## Si(110) with adsorbed H covering the rest of the surface, band of the Si-H stretch of SiH bonded to three Si (2 modes per cell) at the reacting site before the step SiH3* → SiH* + H2(g) (at two bonded surface atoms (Ge-SiH3 and Ge-H)), 1.3 nm² per periodic cell
GGA-PBEsol results
average length of the stretching bonds: 1.508 Å

## α-cristobalite SiO2(101) slab bearing 4.9 single silanols (≡Si-OH) per square nanometer of surface, band of the C-C stretch of CH bonded to two C and Hf (mixed with the bend of CH bonded to two C and Hf; the highest in wavenumber of 3 such; 2 modes per cell) at the reacting site after the step O-H* + Hf(MeCp)2Me(OMe) → O-Hf(MeCp)2(OMe)* + CH4, 1.6 nm² per periodic cell
GGA-PBEsol results
remark: the product may have lower forms
average length of the stretching bonds: 1.419 Å